Simulation summary

| Formula | Space group | Case | Functional | Remark | Result | experiment |
|---|---|---|---|---|---|---|
| UAl2 | Fd-3m | +2% uniaxial strain along [001] | r²SCAN | - | theoretical band-gap energy 0.00 eV | unstrained UAl2 (Fd-3m): band gap = 0 eV (a metal, no gap) |
| trigonal Mn-Co-Pd compound MnCo2Pd | No. 156 | - | PET-OMat-S (machine-learned potential) | without LO-TO splitting | highest optical phonon frequency at Γ 264 cm⁻¹ | - |
| SnGe2SSe5 | Cm | - | rev-vdW-DF2 | doubtful: the gap is so narrow that the bands may be crossed or inverted | theoretical E_g (direct) 0.432 eV | - |
| trigonal Ru-Co-Ag-Al compound RuCoAg2Al6 | No. 156 | - | HSE | - | V/N 15.8 Å³ per atom | - |
| cubic lead chromium tungsten oxide Pb2CrWO6 | No. 225 | [110] axis strained uniaxially by -1.6% | HSE | - | magnetization M 0.20 μ_B/atom | - |
| BaSbAs2 | C2/m | - | GGA-PBEsol | - | V/N 28.6 Å³ per atom | - |
| tetragonal niobium selenide Nb2Se | No. 129 | +2% isotropic strain within the (001) plane | rVV10 | - | theoretical band-gap energy 0.00 eV | - |
| tetragonal strontium copper gold arsenide Sr4CuAuAs2 | No. 123 | - | HSE | - | formation enthalpy -0.84 eV per atom | - |
| orthorhombic Al5P2AsSb2 | No. 44 | at a pressure of 3 GPa | GGA-PBEsol | - | V/N 23.3 Å³ per atom | - |
| Hf2SnO | Fdd2 | at 4 GPa | PET-OMat-S (machine-learned potential) | - | V/N 17.7 Å³ per atom | - |
| monoclinic Ga2Al2BAs5 | No. 8 | Cm ordering, 58% unlike pairs | MACE-MPA-0+D3(BJ) (machine-learned potential) | - | V/N 20.9 Å³ per atom | - |
| TaNbCo4 | P63mc | spins ferromagnetic | DFT-LDA | - | DOS near E_F (about ±0.4 eV) 1.460 states/eV per atom; largest atomic spin magnetic moment 0.000 μB | - |
| monoclinic Sr2CaMgCu4P4 | No. 12 | - | r²SCAN | - | cell parameter a 17.36 Å; lattice parameter b 4.037 Å; lattice parameter c 6.983 Å; calculated density 4.572 g/cm³; avg. NN distance r_NN 2.547 Å; lattice parameter β (conventional cell) 113.5 degrees | - |
| orthorhombic Nb-Ni-Al compound Nb2Ni5Al | No. 47 | - | PET-OMat-S (machine-learned potential) | doubtful: it relaxed to a cell whose proportions differ from the given one's by over 8% | VRH shear modulus G 36.64 GPa; polycrystalline Young's modulus (Hill) 103.0 GPa; Poisson's ratio (Voigt–Reuss–Hill average) 0.406; longitudinal wave velocity of the polycrystalline aggregate 5.358 km s⁻¹; v_t (polycrystal) 2.134 km s⁻¹; Debye temperature (elastic) 305.6 K | - |
| LiScHf2O6 | R3 | - | vdW-DF | - | V/N 12.3 Å³ per atom | - |
| monoclinic barium hafnium selenide Ba2HfSe4 | No. 11 | - | r²SCANh | - | theoretical E_g (direct) 3.097 eV | - |
| rhombohedral CaZnCdSeO6 | No. 146 | - | HSE | doubtful: the cells may differ in a second way, such as a distortion that only some of them made, so their differences needn't come from the stated change | theoretical band-gap energy 3.49 eV | - |
| cubic Ti-Ir-Bi compound Ti6IrBi | No. 200 | at a pressure of 3 GPa | HSE | - | V/N 16.5 Å³ per atom | - |
| monoclinic La6Bi3PSe2 | No. 12 | - | HSE | - | formation enthalpy -1.68 eV per atom | - |
| SnPb4S2Te3 | I4mm | - | HSE | - | theoretical E_g (direct) 0.433 eV | - |
| hexagonal V-Sn compound VSn | No. 191 | -1% isotropic strain within the (10-10) plane | r²SCAN | - | DOS near E_F (about ±0.2 eV) 0.737 states/eV per atom; strain energy 3.124 meV atom⁻¹; mean in-plane normal stress in the tension-positive convention -2.494 GPa | - |
| tetragonal Sr-Ca-Cd compound Sr5CaCd4 | No. 123 | -2% isotropic strain within the (001) plane | r²SCAN | - | DOS near E_F (about ±0.2 eV) 0.790 states/eV per atom; strain energy 4.598 meV atom⁻¹; mean in-plane normal stress in the tension-positive convention -0.928 GPa | - |
| trigonal V-W-In compound VWIn | No. 156 | - | MS-PBEl | - | DOS near E_F (about ±0.2 eV) 0.271 states/eV per atom; mean Fermi speed 4.732 10⁵ m/s | - |
| orthorhombic BeHg3SeTe3 | No. 38 | - | HSE | - | theoretical band-gap energy 0.54 eV | - |